Calculated properties

ωB97M-V//ωB97X-D3(BJ) gives the gas-phase dissociative electron attachment e⁻ + cod → C8H11 (SMILES [CH]1/C=C\CC/C=C\C1) + H⁻ (parent molecule: 1,5-cyclooctadiene) (remark: not checked against measurements) an E<sub>th</sub> (thermochemical, 0 K) of 2.85 eV. r²SCAN-D4//ωB97X-D3(BJ) predicts that the gas-phase dissociative ionization e⁻ + TiEtCl3 → TiEtCl2 + Cl⁺ + 2 e⁻ (remark: not checked against measurements) has an E<sub>th</sub> (thermochemical, 0 K) of 17.50 eV. r²SCAN-D4//ωB97X-D3(BJ) gives the gas-phase ion-pair formation e⁻ + RuCpMe(CO)2 → RuMe(CO)2⁺ + Cp⁻ + e⁻ (remark: not checked against measurements) an E<sub>th</sub> (thermochemical, 0 K) of 9.58 eV. r²SCAN-D4//ωB97X-D3(BJ) gives the electron-induced heterolytic cleavage CCl<sub>2</sub>I<sub>2</sub> → CClI<sub>2</sub>⁺ + Cl⁻ in the gas phase (remark: not checked against measurements) an E<sub>th</sub> (thermochemical, 0 K) of 6.66 eV. CCSD(T)//ωB97X-D3(BJ) gives the gas-phase dissociative ionization e⁻ + allyl → CH2CHCH + H⁺ + 2 e⁻ (parent molecule: allyl radical) (remark: not checked against measurements) an E<sub>th</sub> (thermochemical, 0 K) of 18.26 eV. PBE0-D3(BJ)//ωB97X-D3(BJ) gives the gas-phase ion-pair formation e⁻ + SI2 → SI⁺ + I⁻ + e⁻ (remark: not checked against measurements) an E<sub>th</sub> (thermochemical, 0 K) of 7.61 eV. PBE0-D3(BJ)//ωB97X-D3(BJ) predicts that the gas-phase dissociative electron attachment e⁻ + MoCpH(CO) → MoH(CO)⁻ + Cp (remark: not checked against measurements; a ground state's spin is unsure) has an E<sub>th</sub> (thermochemical, 0 K) of 2.82 eV. CCSD(T)//ωB97X-D3(BJ) gives the gas-phase dissociative electron attachment e⁻ + SnCl2(OH2) → SnCl(OH2)⁻ (as loosely held pieces) + Cl (remark: not checked against measurements) an E<sub>th</sub> (thermochemical, 0 K) of 2.75 eV. r²SCAN-D4//ωB97X-D3(BJ) gives the gas-phase ion-pair formation e⁻ + ZrMeF3 → ZrF3⁺ + CH3⁻ + e⁻ (remark: not checked against measurements) an E<sub>th</sub> (thermochemical, 0 K) of 10.95 eV. PBE0-D3(BJ)//ωB97X-D3(BJ) gives the electron-induced dipolar dissociation of gaseous MoO(NH<sub>2</sub>)<sub>2</sub> into MoO(NH<sub>2</sub>)⁺ and NH<sub>2</sub>⁻ (remark: not checked against measurements; a ground state's spin is unsure) an E<sub>th</sub> (thermochemical, 0 K) of 10.53 eV. PBE0-D3(BJ)//ωB97X-D3(BJ) predicts that the gas-phase dissociative ionization e⁻ + Ag(CNMe) → Ag + CNMe⁺ + 2 e⁻ (CNMe: methyl isocyanide) (remark: not checked against measurements) has an E<sub>th</sub> (thermochemical, 0 K) of 11.50 eV. r²SCAN-D4//ωB97X-D3(BJ) predicts that the loss of Cl⁻ from BCl(PH<sub>3</sub>) on gas-phase electron attachment to leave neutral B(PH<sub>3</sub>) (remark: not checked against measurements; a ground state's spin is unsure; the neutral has a lower form) has an E<sub>th</sub> (thermochemical, 0 K) of 1.03 eV. r²SCAN-D4//ωB97X-D3(BJ) predicts that the gas-phase ion-pair formation e⁻ + AlH3(PMe3) → AlH3⁻ + PMe3⁺ + e⁻ (remark: not checked against measurements) has an E<sub>th</sub> (thermochemical, 0 K) of 8.19 eV. PBE0-D3(BJ)//ωB97X-D3(BJ) predicts that the gas-phase ion-pair formation e⁻ + IrMeCl → IrMe⁺ + Cl⁻ + e⁻ (remark: not checked against measurements; a ground state's spin is unsure) has an E<sub>th</sub> (thermochemical, 0 K) of 8.10 eV. ωB97M-V//ωB97X-D3(BJ) predicts that the gas-phase dissociative electron attachment e⁻ + InMe2(NHMe) → InMe2⁻ + NHMe (remark: not checked against measurements) has an E<sub>th</sub> (thermochemical, 0 K) of 1.72 eV. ωB97M-V//ωB97X-D3(BJ) gives the electron-induced heterolytic cleavage GaBr<sub>3</sub>(CO) → GaBr<sub>2</sub>(CO)⁺ + Br⁻ in the gas phase (remark: not checked against measurements) an E<sub>th</sub> (thermochemical, 0 K) of 7.60 eV. r²SCAN-D4//ωB97X-D3(BJ) gives the gas-phase dissociative electron attachment e⁻ + AsH2(SH) → AsH2⁻ + SH (remark: not checked against measurements) an E<sub>th</sub> (thermochemical, 0 K) of 1.34 eV. PBE0-D3(BJ)//ωB97X-D3(BJ) predicts that the gas-phase ion-pair formation e⁻ + SnH3(SiMe3) → SnH2(SiMe3)⁺ + H⁻ + e⁻ (remark: not checked against measurements) has an E<sub>th</sub> (thermochemical, 0 K) of 9.04 eV. B2GP-PLYP-D3(BJ)//ωB97X-D3(BJ) gives the loss of Br⁻ from RuO<sub>2</sub>Br<sub>2</sub> on gas-phase electron attachment to leave neutral RuO<sub>2</sub>Br (remark: not checked against measurements) an E<sub>th</sub> (thermochemical, 0 K) of -1.08 eV. r²SCAN-D4//ωB97X-D3(BJ) predicts that the gas-phase dissociative ionization e⁻ + ZrCl4(NMe3) → ZrCl4⁺ + NMe3 + 2 e⁻ (remark: not checked against measurements) has an E<sub>th</sub> (thermochemical, 0 K) of 12.02 eV. B2GP-PLYP-D3(BJ)//ωB97X-D3(BJ) predicts that the loss of Br⁻ from RuOBr<sub>4</sub> on gas-phase electron attachment to leave neutral RuOBr<sub>3</sub> (remark: not checked against measurements) has an E<sub>th</sub> (thermochemical, 0 K) of -1.68 eV. B2GP-PLYP-D3(BJ)//ωB97X-D3(BJ) predicts that the gas-phase dissociative electron attachment e⁻ + RhH(PF3) → Rh(PF3)⁻ + H (remark: not checked against measurements) has an E<sub>th</sub> (thermochemical, 0 K) of 1.03 eV. B2GP-PLYP-D3(BJ)//ωB97X-D3(BJ) predicts that the gas-phase dissociative ionization e⁻ + FCO → CF⁺ + O + 2 e⁻ (remark: not checked against measurements) has an E<sub>th</sub> (thermochemical, 0 K) of 16.09 eV. r²SCAN-D4//ωB97X-D3(BJ) predicts that the electron-induced dipolar dissociation of gaseous ZrF<sub>3</sub>(NH<sub>2</sub>) into ZrF<sub>3</sub>⁺ and NH<sub>2</sub>⁻ (remark: not checked against measurements) has an E<sub>th</sub> (thermochemical, 0 K) of 11.51 eV. PBE0-D3(BJ)//ωB97X-D3(BJ) predicts that the gas-phase dipolar dissociation e⁻ + RhF<sub>2</sub>(NH<sub>2</sub>) → RhF<sub>2</sub>⁻ + NH<sub>2</sub>⁺ + e⁻ (remark: not checked against measurements; a ground state's spin is unsure) has an E<sub>th</sub> (thermochemical, 0 K) of 10.56 eV. B2GP-PLYP-D3(BJ)//ωB97X-D3(BJ) gives the gas-phase dissociative electron attachment e⁻ + Al(CH2Ph)Cl2 → AlCl2⁻ + CH2Ph (remark: not checked against measurements; spin-contaminated) an E<sub>th</sub> (thermochemical, 0 K) of 0.88 eV. ωB97M-V//ωB97X-D3(BJ) predicts that the gas-phase dissociative electron attachment e⁻ + Si(O)HMe → SiHMe + O⁻ (remark: not checked against measurements) has an E<sub>th</sub> (thermochemical, 0 K) of 4.93 eV. r²SCAN-D4//ωB97X-D3(BJ) predicts that the gas-phase dissociative ionization e⁻ + SiBr(NMe2) → SiBr⁺ + NMe2 + 2 e⁻ (remark: not checked against measurements) has an E<sub>th</sub> (thermochemical, 0 K) of 11.18 eV. PBE0-D3(BJ)//ωB97X-D3(BJ) gives the dissociative attachment process e + GaF<sub>2</sub>Cl → F + GaFCl⁻ in the gas phase (remark: not checked against measurements) an E<sub>th</sub> (thermochemical, 0 K) of 2.08 eV. CCSD(T)//ωB97X-D3(BJ) gives the gas-phase dissociative electron attachment e⁻ + InH2(OSiMe3) → InH(OSiMe3) + H⁻ (remark: not checked against measurements) an E<sub>th</sub> (thermochemical, 0 K) of 2.22 eV. PBE0-D3(BJ)//ωB97X-D3(BJ) gives the gas-phase dissociative ionization e⁻ + GaCl2(SMe) → GaCl(SMe) + Cl⁺ + 2 e⁻ (remark: not checked against measurements) an E<sub>th</sub> (thermochemical, 0 K) of 17.14 eV. PBE0-D3(BJ)//ωB97X-D3(BJ) gives the gas-phase dissociative electron attachment e⁻ + InMe(OMe) → InMe + OCH3⁻ (remark: not checked against measurements) an E<sub>th</sub> (thermochemical, 0 K) of 0.39 eV.